HSE06 run on Cd2Sn2AsSb3 (C2), +3% uniaxial strain along [100] (remark: doubtful: the gap is so narrow that the bands may be crossed or inverted) finished: theoretical electronic band gap = 0.09 eV
HSE06 run on rhombohedral Ra4As3PH4 (No. 160) finished: theoretical electronic band gap = 1.59 eV
r2SCAN+rVV10 run on Sn2SeS3 (C2) (remark: doubtful: it relaxed to a cell whose proportions differ from the given one's by over 8%) finished: theoretical electronic band gap = 1.90 eV
HSE06 run on trigonal RbK3SeSO6 (No. 156) finished: theoretical electronic band gap = 5.75 eV
HSE06 run on Ag2Au2SnPbO4 (C2), +1% biaxial strain in the (001) plane, other dimensions held finished: theoretical electronic band gap = 1.63 eV
LDA run on orthorhombic Al4AsSb3 (No. 38) finished: theoretical electronic band gap = 0.40 eV
LDA run on cadmium telluride (CdTe) finished: theoretical electronic band gap = 0.43 eV; vs experiment: band gap = 1.45 eV (bulk)
vdW-DF3-opt1 run on tetragonal ZnAlBO4 (No. 82), +1.6% biaxial strain in the (001) plane, other dimensions held finished: theoretical electronic band gap = 3.76 eV
HSE06+D3(BJ) run on orthorhombic HfNAt (No. 59) finished: theoretical electronic band gap = 1.95 eV
MS1 run on rhombohedral lithium magnesium nitride (Li4MgN2) (No. 166) finished: theoretical electronic band gap = 0.45 eV
HSE06 run on trigonal lithium yttrium selenide (LiYSe2) (No. 156) finished: theoretical electronic band gap = 3.00 eV
HSE06 run on tetragonal cesium strontium arsenide (CsSrAs) (No. 129) finished: theoretical electronic band gap = 1.64 eV
mBEEF run on tetragonal Cu2La2Sb2N (No. 139) finished: theoretical electronic band gap = 0.00 eV
LDA run on tetragonal calcium palladium rhodium phosphide (CaPdRhP2) (No. 119) finished: theoretical electronic band gap = 0.00 eV
PBEsol+D3 run on gallium arsenide (GaAs) finished: theoretical electronic band gap = 0.51 eV; vs experiment: band gap = 1.43 eV (sphalerite, at Γ)
PBEsol+D3 run on tetragonal GaBP2 (No. 115), +1% uniaxial strain along [001] finished: theoretical electronic band gap = 0.24 eV
HSE06 run on monoclinic Al2BiSbTe4 (No. 10) finished: theoretical electronic band gap = 0.00 eV
r²SCAN run on orthorhombic VWCN (No. 38) finished: theoretical electronic band gap = 0.00 eV
optB88-vdW run on tetragonal intermetallic TaMo5Pt2 (No. 115) finished: theoretical electronic band gap = 0.00 eV
HSE06@PBE run on tetragonal cadmium magnesium telluride (Cd3MgTe4) (No. 115) finished: theoretical electronic band gap = 1.85 eV
M08-SO run on triclinic gold gallium telluride (AuGaTe2) (No. 1) finished: theoretical electronic band gap = 2.56 eV
r²SCAN run on rock-salt MgSe finished: theoretical electronic band gap = 2.45 eV; vs experiment: MgSe (zinc blende, F-43m): band gap = 4.05 eV (300 K)
HSE06 run on orthorhombic Ga4P3Sb (No. 38) finished: theoretical electronic band gap = 0.91 eV
SCAN run on Cu3Au-type NbIr3 finished: theoretical electronic band gap = 0.00 eV